DFT results

ScHfPd₆ [P4/mmm] was studied in vdW-DF2 (remark: doubtful), where its density of states within about 0.4 eV of the Fermi level equals 0.284 states/eV per atom.